Computed values

Formula; Symmetry; Theory; Result
CsAuF6; R-3; r2SCAN; "mean on site force constant (Cs) 30 N/m; mean on site force constant (Au) 1009 N/m; mean on site force constant (F) 157 N/m"
Li4Ga3Si3O12Cl; P-43n; r2SCAN; "mean on site force constant (Li) 53 N/m; mean on site force constant (Ga) 412 N/m; mean on site force constant (Si) 755 N/m; mean on site force constant (O) 329 N/m; mean on site force constant (Cl) 31 N/m"
UVO5; No. 57; r2SCAN+U; "mean on site force constant (U) 411 N/m; mean on site force constant (V) 562 N/m; mean on site force constant (O) 201 N/m"
Li2VO2(PO4); No. 33; r2SCAN; "mean on site force constant (Li) 49 N/m; mean on site force constant (V) 683 N/m; mean on site force constant (P) 998 N/m; mean on site force constant (O) 325 N/m"
ZnAl2Te4; I-4; r2SCAN+rVV10; "mean on site force constant (Zn) 82 N/m; mean on site force constant (Al) 137 N/m; mean on site force constant (Te) 114 N/m"
C12H8MnN10; P-1; r2SCAN+rVV10; "mean on site force constant (Mn) 122 N/m; mean on site force constant (C) 852 N/m; mean on site force constant (N) 600 N/m; mean on site force constant (H) 231 N/m"
FeTi2O5; C2/c; r2SCAN+U; "mean on site force constant (Fe) 151 N/m; mean on site force constant (Ti) 342 N/m; mean on site force constant (O) 200 N/m"
SrHfGeO5; No. 15; r2SCAN; "mean on site force constant (Sr) 118 N/m; mean on site force constant (Hf) 382 N/m; mean on site force constant (Ge) 572 N/m; mean on site force constant (O) 234 N/m"
Sr2CaS3; Immm; r2SCAN+rVV10; "mean on site force constant (Sr) 96 N/m; mean on site force constant (Ca) 75 N/m; mean on site force constant (S) 86 N/m"
strontium phosphide; No. 122; r2SCAN+rVV10; "mean on site force constant (Sr) 72 N/m; mean on site force constant (P) 79 N/m"
AgBiCu2F8; I422; r2SCAN; "mean on site force constant (Ag) 66 N/m; mean on site force constant (Bi) 193 N/m; mean on site force constant (Cu) 248 N/m; mean on site force constant (F) 99 N/m"
melilite-type Eu2MnSi2O7; -; r2SCAN+U; "mean on site force constant (Eu) 97 N/m; mean on site force constant (Mn) 190 N/m; mean on site force constant (Si) 731 N/m; mean on site force constant (O) 280 N/m"
Zr5Sb3As; No. 193; r2SCAN; "mean on site force constant (Zr) 134 N/m; mean on site force constant (Sb) 143 N/m; mean on site force constant (As) 164 N/m"
Co2FeSnO6; No. 146; r2SCAN+U; "mean on site force constant (Co) 311 N/m; mean on site force constant (Fe) 235 N/m; mean on site force constant (Sn) 393 N/m; mean on site force constant (O) 221 N/m"
Tl2Sn2S3; No. 15; r2SCAN+rVV10; "mean on site force constant (Tl) 33 N/m; mean on site force constant (Sn) 92 N/m; mean on site force constant (S) 82 N/m"
GdMoO4F; No. 14; r2SCAN; "mean on site force constant (Gd) 209 N/m; mean on site force constant (Mo) 943 N/m; mean on site force constant (O) 258 N/m; mean on site force constant (F) 96 N/m"